Simulation summary

When Ba3Hf4Ta4O21 (barium hafnium tantalum oxide) (P3c1, No. 158) (temperature: 300) is calculated with Boltzmann equation in r2SCAN, the mode-averaged phonon linewidth normalized by frequency at 300 K with the r2SCAN meta-GGA is 4.1 % and the fractional contribution of intermode tunnelling to κ_ph at T = 300 K from the phonon Boltzmann equation in r2SCAN is 60.67 %.